First-principles data

Task: estimate the HSE06 on r2SCAN geometries result for a Zn atom (bonded to 4 O and 1 H; to 4 O without the defect; 1.77 Å from the defect) at interstitial H (charge -1; as H on metal; nearest metals Ga at 1.6 Å, Zn at 1.8 Å, Ga at 3.0 Å, Zn at 3.2 Å and Ga at 3.3 Å) in reduced-density amorphous InGaZnO₄ (ρ = 5.24 g cm⁻³) (remark: such values missed their lab check; a learned potential made the glass; usually not the lowest form at this charge).
Answer: ⁶⁷Zn NQCC (C_Q) 28.7 MHz

Task: estimate the r2SCAN+rVV10 result for one Xe atom in hydrogenated amorphous silicon carbonitride (SiCN:H) with 21% H (modelled as Si46N32C26H28) (at one cell's lowest site, centred 1.7 Å from the nearest atom of the undisturbed glass, closest contact Xe to H 2.56 Å, at rest) (remark: the glass is a bond-switching model; bonds of the glass change; counted from a lower form of the glass).
Answer: highest harmonic eigenfrequency of the guest with the glass immobilised 80 cm-1, guest harm. vib. freq. (2nd highest, glass fixed) 70 cm-1 and 3rd highest harmonic frequency from the guest-only partial Hessian 30 cm-1

Q: What does harmonic transition-state theory on rev-vdW-DF2 give for the elementary step CH₂CCHC* → CH₂C* + CHC* on Si-terminated PtSi(011) (b < a < c setting) (remark: this method missed its lab check on barriers; the surface itself rearranges)?
A: The 300 °C reverse rate constant per site at unit coverages, log10(k/s⁻¹) is 5.6.

Q: What does rev-vdW-DF2 give for the band of the symmetric Si-C stretch of CH3 bonded to Si (mixed with the motion of the slab's own bonds; one mode per cell) at the reacting site after the step SiMe3(NMe2) → SiMe3* + NMe2* on adsorbate-free α-Al₂O₃(0001) (1.4 nm² cell) (remark: not checked against measurements; the product may have lower forms)?
A: The I_IR per cell (E ⊥ surface) is 2.7 km/mol.